DFT results

Compound	Space group	Case	Functional	Mean radial displacement of the defect's first coordination shell (positive outward) [Å]	Maximum host-atom displacement Δr_max [Å]
bridgmanite (magnesium metasilicate)	No. 62	neutral vacancy on the Si sublattice, 40 atoms per supercell	DFT (PBEsol)	0.161	0.285
hafnium titanate	No. 18	neutral vacancy on the O sublattice (next to 2 Hf and 1 Ti), 24 atoms per supercell	DFT (r2SCAN)	0.035	0.116
B2 ScAg	Pm-3m	neutral Sc vacancy, 32-atom cell	DFT (r2SCAN)	0.093	0.100
SnPt2Te6	No. 164	neutral Pt on the Te site (site 2 of 3), 36 atoms per supercell	DFT (PBE)	-0.292	0.516
Ga2CO	No. 156	neutral vacancy on the Ga sublattice (next to 1 C and 3 O), 36 atoms per supercell	DFT (PBEsol)	0.495	0.962
zinc-blende InSb	F-43m	neutral In vacancy, 32-atom cell	DFT (PBE)	-0.461	0.461
titanium carbide	No. 194	neutral vacancy on the C sublattice, 32 atoms per supercell	DFT (r2SCAN)	0.056	0.098
Ru6Ga5Al	No. 47	neutral Al on the Ga site (site 1 of 3), 24 atoms per supercell	DFT (PBE)	0.002	0.022
WMoSe2Te2	No. 187	neutral Mo on the W site, (0001) biaxial strain ε = -0.75% (indexed on the ordered crystal's axes), 24 atoms per cell	rev-vdW-DF2	-0.006	0.006
In3GaP4	P-4m2	neutral Ga vacancy, under +1.6% of biaxial strain in the (001) plane (on the ordered crystal's own axes), 32-atom cell	DFT (PBE)	-0.027	0.096
In2PSb	No. 156	neutral vacancy on the Sb sublattice (site 2 of 2), 32 atoms per supercell	DFT (r2SCAN)	-0.266	0.558
Hf6C5	C2/m	neutral Hf vacancy (site 1 of 2), 33-atom cell	DFT (r2SCAN)	0.124	0.136
Ru3IrNi2Al6	P4mm	neutral Al-on-Ni antisite (site 2 of 2), 24-atom cell	DFT (PBEsol)	0.115	0.146
MoSTe	P3m1	neutral Mo vacancy (site 2 of 4), 36-atom cell	PBE+D3(BJ)	0.171	0.279
Sn2S3Te	No. 156	neutral Sn on the S site (site 2 of 3), 24 atoms per supercell	PBE+D3(BJ)	-0.033	0.311
RhPt2	No. 164	neutral vacancy on the Pt sublattice, in-plane biaxial strain of +1.5%, (0001) orientation (pseudocubic {111}), 27-atom simulation cell	DFT (PBE)	-0.060	0.082
MoS3	Imma	neutral Mo vacancy, 32-atom cell	DFT (PBEsol)	0.088	0.335
In4TeSeS2	No. 156	neutral vacancy on the Se sublattice (site 2 of 2), 48 atoms per supercell	PBE+D3(BJ)	-0.397	0.398
VCoSi	No. 119	neutral vacancy on the vanadium sublattice, (001) biaxial strain ε = -1% (indexed on the ordered crystal's axes), 24 atoms per cell	DFT (PBEsol)	-0.026	0.050
In2GaTe2Se	P3m1	neutral Te-on-Ga antisite, 24-atom cell	DFT (PBEsol)	0.103	0.150
BaZnAsF	P4/nmm	neutral F vacancy, 32-atom cell	DFT (r2SCAN)	0.170	0.188
hexagonal cadmium selenide	-	neutral vacancy on the Cd sublattice, 36 atoms per supercell	DFT (PBEsol)	-0.206	0.238
In4NPAs2	R3m	neutral P vacancy, 32-atom cell	DFT (r2SCAN)	-0.144	0.666
A15 triniobium aluminide	No. 223	neutral Nb on the Al site, 32 atoms per supercell	DFT (r2SCAN)	0.024	0.034
SiGe	No. 8	neutral vacancy on the Si sublattice (site 6 of 6), 36 atoms per supercell	DFT (PBEsol)	-0.368	0.438
Ta2NbC3	No. 139	neutral vacancy on the C sublattice (next to 1 Nb and 5 Ta), 30 atoms per supercell	DFT (PBEsol)	0.072	0.086
Ga5AlN6	No. 8	neutral vacancy on the Ga sublattice (site 4 of 5), 24 atoms per supercell	DFT (PBE)	0.195	0.228
Ge3Si	No. 8	neutral Si on the Ge site (site 8 of 9), 36 atoms per supercell	DFT (PBE)	-0.045	0.048
ZrNbCN	P4/mmm	neutral Nb vacancy, 32-atom cell	DFT (PBE)	0.081	0.138
CsSr2AsCl2	P-6m2	neutral As vacancy, 24-atom cell	DFT (PBEsol)	0.066	0.157
YGaSe3	No. 156	neutral vacancy on the Se sublattice (next to 3 Ga), 35 atoms per supercell	PBE+D3(BJ)	-0.035	0.744
TaNbN2	P-6m2	neutral Nb vacancy, 36-atom cell	DFT (PBE)	0.105	0.158